Computed values

Calculations on Ta2W [I4/mmm] with WC yield an electronic DOS in a window of about ±0.2 eV centered on the Fermi energy of 0.940 states/eV per atom and a Fermi-surface average of vF of 5.262 10⁵ m/s. With LDA, we obtain for Mn2GaGe [Fm-3m] an electronic DOS in a window of about ±0.2 eV centered on the Fermi energy of 1.335 states/eV per atom, a Fermi-surface average of vF of 2.009 10⁵ m/s, a spin polarisation near the Fermi level of -30.37 % and a maximum atom-resolved spin moment of 1.782 μB.